Computed values

Crystal & Symmetry & System & Functional & Result \\
\hline
ordered CoGe$_{0.4}$Si$_{0.6}$ & C2/m, no. 12 & (100) facet, 12.0 Å thick & PBEsol & density of states within about 0.2 eV of the Fermi level 0.610 states/eV per atom \\
Al$_{3}$CuAg$_{2}$ & P3m1, no. 156 & Zn$_{\mathrm{Al}}$ defect (next to 3 Ag and 9 Al), 1 out of 12 & PBE & lattice constant a 2.907 Å; lattice constant c 13.08 Å; mean distance from the doped site to its 12 nearest neighbours 2.847 Å; change in volume per atom -0.237 % \\